Computed values

DFT-r2SCAN run on zinc-blende InP, P-P pair (PIn–PIn), charge +2, Cs symmetry, atom: the defect's P with the shorter distance to its nearest P, with 4 P as neighbours (remark: the defect has a further local mode, which wasn't calculated; further local modes may be missing; may depend on the cell's size and k-points) finished: Einstein wavenumber ν̃_E in the stiffest direction with the remaining atoms held fixed = 322 1/cm, middle principal Einstein frequency of the atom with the rest of the lattice held fixed = 308 1/cm, ν̃_E (softest axis, all other atoms fixed) = 307 1/cm